First-principles data

Formula	Symmetry	Method	Remark	Piezoelectric stress coefficient e14 [C/m²]
anhydrous ammonia	P2_13, No. 198	r²SCAN+rVV10 and r²SCAN	signs depend on the cell's orientation	-0.18